HSE06 gives an interstitial nitrogen atom in HfZrO$_4$ (space group Pc) (overall spin moment 1 μB when the defect charge is +4, 0 μB when it is +3, metastable arrangement when it is +3) (remark: one charge is never the lowest (negative U); an unsure charge correction; from an extrapolated curve; such values missed their lab check) an E(q = +4, R$_{eq}$ of q = +3) − E(q = +4, R$_{eq}$ of q = +4) of 1.62 eV and a Huang-Rhys parameter for charge state +4, from the relaxed geometry of charge state +3 of 43.

r2SCAN gives a carbon-on-oxygen substitution in hexagonal La$_2$O$_3$ (space group P$\bar{3}$m1) (overall spin moment 1 μB when the defect charge is +1, 2 μB when it is 0, metastable arrangement when it is 0) (remark: one charge is never the lowest (negative U); such values missed their lab check) an E(q = +1, R$_{eq}$ of q = 0) − E(q = +1, R$_{eq}$ of q = +1) of 1.08 eV, a Huang-Rhys parameter for charge state +1, from the relaxed geometry of charge state 0 of 45, a ħω_eff, charge state q = +1, along the +1/0 configuration coordinate of 19 meV and a ħω_eff, charge state q = 0, along the +1/0 configuration coordinate of 19 meV.

r2SCAN gives a defect pair of a manganese-on-gallium substitution and a tin-on-gallium substitution in wurtzite GaN (space group P6$_3$mc) (μ$_{tot}$(q = +1) = 4 μB, μ$_{tot}$(q = 0) = 5 μB) (remark: such values missed their lab check) an E(q = +1, R$_{eq}$ of q = 0) − E(q = +1, R$_{eq}$ of q = +1) of 0.57 eV, a Huang-Rhys parameter for charge state +1, from the relaxed geometry of charge state 0 of 11, a ħω_eff, charge state q = +1, along the +1/0 configuration coordinate of 45 meV, an E(q = 0, R$_{eq}$ of q = +1) − E(q = 0, R$_{eq}$ of q = 0) of 0.63 eV, a Huang-Rhys parameter for charge state 0, from the relaxed geometry of charge state +1 of 12 and a ħω_eff, charge state q = 0, along the +1/0 configuration coordinate of 45 meV.

HSE06 gives a silicon interstitial in 3C-SiC (μ$_{tot}$(q = +4) = 0 μB, μ$_{tot}$(q = +3) = 1 μB) (remark: depends on the cell's size; such values missed their lab check) an E(q = +4, R$_{eq}$ of q = +3) − E(q = +4, R$_{eq}$ of q = +4) of 0.14 eV, a Huang-Rhys parameter for charge state +4, from the relaxed geometry of charge state +3 of 1.5, a ħω_eff, charge state q = +4, along the +4/+3 configuration coordinate of 69 meV, an E(q = +3, R$_{eq}$ of q = +4) − E(q = +3, R$_{eq}$ of q = +3) of 0.13 eV, a Huang-Rhys parameter for charge state +3, from the relaxed geometry of charge state +4 of 1.4 and a ħω_eff, charge state q = +3, along the +4/+3 configuration coordinate of 62 meV.

r2SCAN gives a vacant antimony site in zinc-blende GaSb (μ$_{tot}$(q = 0) = 1 μB, μ$_{tot}$(q = -1) = 0 μB) (remark: one charge is never the lowest (negative U); the same atoms are lower as another defect; such values missed their lab check) an E(q = -1, R$_{eq}$ of q = 0) − E(q = -1, R$_{eq}$ of q = -1) of 0.39 eV.

r2SCAN gives a vacant phosphorus site in zinc-blende GaP (space group F$\bar{4}$3m) (μ$_{tot}$(q = +1) = 0 μB, μ$_{tot}$(q = 0) = 1 μB) (remark: one charge is never the lowest (negative U); such values missed their lab check) an E(q = +1, R$_{eq}$ of q = 0) − E(q = +1, R$_{eq}$ of q = +1) of 0.43 eV and an E(q = 0, R$_{eq}$ of q = +1) − E(q = 0, R$_{eq}$ of q = 0) of 0.39 eV.

DD-r²SCAN gives a defect pair of a nitrogen-on-oxygen substitution and an interstitial hydrogen atom in bixbyite In$_2$O$_3$ (overall spin moment 1 μB when the defect charge is +1, 0 μB when it is 0, metastable arrangement when it is +1) (remark: one charge is never the lowest (negative U); such values missed their lab check) an E(q = +1, R$_{eq}$ of q = 0) − E(q = +1, R$_{eq}$ of q = +1) of 0.85 eV, a Huang-Rhys parameter for charge state +1, from the relaxed geometry of charge state 0 of 25, a ħω_eff, charge state q = +1, along the +1/0 configuration coordinate of 29 meV, an E(q = 0, R$_{eq}$ of q = +1) − E(q = 0, R$_{eq}$ of q = 0) of 1.08 eV, a Huang-Rhys parameter for charge state 0, from the relaxed geometry of charge state +1 of 28 and a ħω_eff, charge state q = 0, along the +1/0 configuration coordinate of 34 meV.

HISS gives a defect pair of a silicon-on-aluminum substitution and an interstitial hydrogen atom in sapphire (Al$_2$O$_3$) (overall spin moment 1 μB when the defect charge is -1, 0 μB when it is -2, metastable arrangement when it is -2) (remark: such values missed their lab check) an E(q = -1, R$_{eq}$ of q = -2) − E(q = -1, R$_{eq}$ of q = -1) of 1.89 eV, a Huang-Rhys parameter for charge state -1, from the relaxed geometry of charge state -2 of 25, a ħω_eff, charge state q = -1, along the -1/-2 configuration coordinate of 69 meV, an E(q = -2, R$_{eq}$ of q = -1) − E(q = -2, R$_{eq}$ of q = -2) of 1.95 eV, a Huang-Rhys parameter for charge state -2, from the relaxed geometry of charge state -1 of 27 and a ħω_eff, charge state q = -2, along the -1/-2 configuration coordinate of 67 meV.

HISS gives an antimony-on-gallium substitution in zinc-blende GaAs (space group F$\bar{4}$3m) (μ$_{tot}$(q = +1) = 1 μB, μ$_{tot}$(q = 0) = 0 μB) (remark: such values missed their lab check) an E(q = +1, R$_{eq}$ of q = 0) − E(q = +1, R$_{eq}$ of q = +1) of 0.18 eV, a Huang-Rhys parameter for charge state +1, from the relaxed geometry of charge state 0 of 17, a ħω_eff, charge state q = +1, along the +1/0 configuration coordinate of 10 meV, an E(q = 0, R$_{eq}$ of q = +1) − E(q = 0, R$_{eq}$ of q = 0) of 0.15 eV, a Huang-Rhys parameter for charge state 0, from the relaxed geometry of charge state +1 of 13 and a ħω_eff, charge state q = 0, along the +1/0 configuration coordinate of 10 meV.

HSE06 gives As on Ge's site next to Bi on Ge's site in diamond-cubic Ge (space group Fd-3m) (net spin 0 μB at charge +2 and 1 μB at charge +1) (remark: one charge is never the lowest (negative U); the pair isn't bound at some charges; from an extrapolated curve; such values missed their lab check) an E(q = +1, R$_{eq}$ of q = +2) − E(q = +1, R$_{eq}$ of q = +1) of 0.08 eV and a Huang-Rhys parameter for charge state +1, from the relaxed geometry of charge state +2 of 9.0.

r2SCAN gives interstitial W in monoclinic HfO2 (space group P21/c) (net spin 0 μB at charge +4 and 1 μB at charge +3) (remark: the spin is unsure; a lower electronic state was found; such values missed their lab check) an E(q = +4, R$_{eq}$ of q = +3) − E(q = +4, R$_{eq}$ of q = +4) of 0.93 eV, a Huang-Rhys parameter for charge state +4, from the relaxed geometry of charge state +3 of 24, a ħω_eff, charge state q = +4, along the +4/+3 configuration coordinate of 31 meV, an E(q = +3, R$_{eq}$ of q = +4) − E(q = +3, R$_{eq}$ of q = +3) of 0.93 eV, a Huang-Rhys parameter for charge state +3, from the relaxed geometry of charge state +4 of 25 and a ħω_eff, charge state q = +3, along the +4/+3 configuration coordinate of 30 meV.

HSE06 predicts that a beryllium-on-boron substitution in h-BN (space group P6$_3$/mmc) (μ$_{tot}$(q = 0) = 1 μB, μ$_{tot}$(q = -1) = 0 μB) (remark: from an extrapolated curve; such values missed their lab check) has an E(q = 0, R$_{eq}$ of q = -1) − E(q = 0, R$_{eq}$ of q = 0) of 0.28 eV and a Huang-Rhys parameter for charge state 0, from the relaxed geometry of charge state -1 of 2.1.